Calculated properties

## Cl₂F₂InNa in P2/c
r²SCAN results
field gradient Vzz (Na): 1.11 ×10²¹ V/m²
field gradient's asymmetry (Na): 0.79
quadrupole coupling size (Na): 2.80 MHz
highest NQR line (Na): 1.54 MHz
field gradient Vzz (In): 3.58 ×10²¹ V/m²
field gradient's asymmetry (In): 0.93